[r2SCAN+rVV10] a-SiAlZrON (24.3 at.% Si, 13 at.% Al, 3.2 at.% Zr, 29.1 at.% O and 30.3 at.% N) (remark: a learned potential made the glass): optical dielectric constant = 3.55, εs = 8.68
[DFT (r2SCAN)] a-Ta-N (35 at.% N, balance Ta) (remark: a learned potential made the glass; some cells are partly ordered): ρ = 14.6 g/cm3